{"formula": "MgMn2Zn3Se6", "sg": "P-62m", "xc": "LDA", "remark": "doubtful: it includes the strain energy of another functional's geometry", "energy of mixing ΔE_mix (reference states: MgMn5Se6 and MgZn5Se6, both in space group P-62m) [meV/atom]": 1.700}
{"formula": "MgMnZn4Se6", "sg": "P-6", "xc": "r²SCAN", "remark": "doubtful: the cell and its end members may not have kept one structure", "energy of mixing ΔE_mix (reference states: MgMn5Se6 and MgZn5Se6, both in space group P-62m) [meV/atom]": 5.848}